With r²SCAN+rVV10 with HSE06 band edges, we obtain for Ti in an interstitial position (Tiᵢ) in cristobalite-like germanium(IV) selenide [I4̄2d] (remark: a lower state may be missing; a charge may not be stable; such peaks were too low in GaN) an emission peak if radiative (electron capture at charge +2) of 1.06 eV. Calculations on Nb substituting for Sb (Nb_Sb) in stibnite antimony(III) sulfide [Pnma] (on the 4c site with 5 S neighbours at a mean 2.70 Å) with r²SCAN+rVV10 with HSE06 band edges (remark: such peaks were too low in GaN) yield an emission peak if radiative (hole capture at charge +1) of 0.78 eV. Calculations on Au in an interstitial position (Auᵢ) in rhombohedral lanthanum aluminum oxide [R3̄c] with r²SCAN with HSE06 band edges (remark: a lower state may be missing; a charge may not be stable; such peaks were too low in GaN) yield an emission peak if radiative (electron capture at charge +2) of 1.73 eV. Calculations on Li substituting for B (Li_B) in cubic boron monophosphide with r²SCAN with HSE06 band edges (remark: such peaks were too low in GaN) yield an emission peak if radiative (electron capture at charge 0) of 1.07 eV. With r²SCAN with HSE06 band edges, we obtain for Au on Ga's site in GaAl7N8 [Cm] (an ordered alloy) (remark: such peaks were too low in GaN) an emission peak if radiative (hole capture at charge -2) of 2.32 eV. With r²SCAN with HSE06 band edges, we obtain for Mo in an interstitial position (Moᵢ) in zircon (ZrSiO₄) (remark: a lower state may be missing; an unsure finite-size correction; such peaks were too low in GaN) an emission peak if radiative (electron capture at charge +3) of 2.64 eV. Calculations on Ag substituting for Ti (Ag_Ti) in rhombohedral barium titanium oxide with r²SCAN with HSE06 band edges (remark: such peaks were too low in GaN) yield an emission peak if radiative (hole capture at charge -3) of 1.50 eV. Calculations on Au substituting for B (Au_B) in Al₇BN₈ [Cm] (an ordered alloy) with r²SCAN with HSE06 band edges (remark: such peaks were too low in GaN) yield an emission peak if radiative (electron capture at charge -1) of 1.87 eV.